Computed values

Task: estimate the HSE06 result for Gd2Hf2O7 in Fd-3m.
Answer: calculated smallest direct band-gap energy E_g,dir 5.04 eV

Task: estimate the HSE06 result for the cesium magnesium sulfide Cs4MgS3 in P-1, No. 2.
Answer: calculated smallest direct band-gap energy E_g,dir 3.49 eV and calculated E_g (with SOC) 3.44 eV